First-principles data

DFT (PBEsol) gives SiC (silicon carbide) (P3m1) (uniaxial strain ∥ [0001]: +3%, transverse dimensions constant) a lowest ω_opt(Γ) (< 0 if imaginary) of 161.5 1/cm, a mean clamped-ion dielectric constant of 7.270, a polarization-averaged long-wavelength refractive index of 2.696 and a signed birefringence (nε − nω) of 0.089. As measured, unstrained SiC (3C, F-43m) has an electronic permittivity of 6.38 (infrared transmission). As measured, unstrained SiC (phase not stated) has a size of the birefringence of 0.043 (single crystal, at 589 nm). As measured, unstrained SiC (α, P63mc) has a refractive index of 2.55. MACE-MPA-0 (machine-learned potential) gives ordered InSb0.5As0.5 (P-4m2) a lowest ω_opt(Γ) (< 0 if imaginary) of 40.17 1/cm. SevenNet-0 (machine-learned potential) predicts that F2O2PrY (R3m) has a lowest ω_opt(Γ) (< 0 if imaginary) of 109.6 1/cm. PET-OMat-S (machine-learned potential) gives CrO6S (P4mm) a lowest ω_opt(Γ) (< 0 if imaginary) of -244.7 1/cm. DFT (PBEsol) gives RbCl (rubidium chloride) (Pm-3m) ((110) plane strained biaxially by +1%) a lowest ω_opt(Γ) (< 0 if imaginary) of 91.72 1/cm and a mean clamped-ion dielectric constant of 2.733. In experiments on unstrained RbCl (Fm-3m), the electronic permittivity is 2.19. DFT (PBEsol) predicts that ordered HgS0.5Se0.5 (P3m1) ((0001) biaxial strain, ε∥ = -3.6%, ε⊥ = 0) has a lowest ω_opt(Γ) (< 0 if imaginary) of 10.77 1/cm. EAM (force field) gives Ag4Ni3 (I4/mmm) a lowest ω_opt(Γ) (< 0 if imaginary) of 57.75 1/cm. PBEsol+D3 gives beta-tin nitride (P63/m) a lowest ω_opt(Γ) (< 0 if imaginary) of -110.2 1/cm. CHGNet 0.3.0 (machine-learned potential) predicts that ordered AlAs0.5Sb0.5 (R3m) ((11-20) plane strained biaxially by -1%) has a lowest ω_opt(Γ) (< 0 if imaginary) of 29.91 1/cm. PET-OMAD-S (machine-learned potential) predicts that Nb2P3Ta (P-3m1) has a lowest ω_opt(Γ) (< 0 if imaginary) of -71.41 1/cm. MACE-MPA-0 (machine-learned potential) gives sulvanite Cu3NbS4 (P-43m) (-1% uniaxial strain along [001]) a lowest ω_opt(Γ) (< 0 if imaginary) of 76.90 1/cm. r²SCAN+D3(BJ) predicts that Hf2S6Zr (P-3m1) (+1.5% uniaxial strain parallel to [1-100]) has a lowest ω_opt(Γ) (< 0 if imaginary) of 20.04 1/cm, a mean clamped-ion dielectric constant of 7.612 and a polarization-averaged long-wavelength refractive index of 2.759. DFT (LDA) gives Cd2ZnS2Se (I-4m2) a lowest ω_opt(Γ) (< 0 if imaginary) of 38.70 1/cm. DFT (PBEsol) predicts that delafossite CuO2Sc (R-3m) (pressure: 1.5 GPa) has a lowest ω_opt(Γ) (< 0 if imaginary) of 133.3 1/cm, a mean clamped-ion dielectric constant of 6.095, a polarization-averaged long-wavelength refractive index of 2.469 and a signed birefringence (nε − nω) of -0.167. revPBE gives dhcp aluminum ((0001) biaxial strain, ε∥ = +3%, ε⊥ = 0) a lowest ω_opt(Γ) (< 0 if imaginary) of 70.05 1/cm. PET-OMat-S (machine-learned potential) predicts that Ni3Pd3Sn2 (Pm) has a lowest ω_opt(Γ) (< 0 if imaginary) of 77.98 1/cm.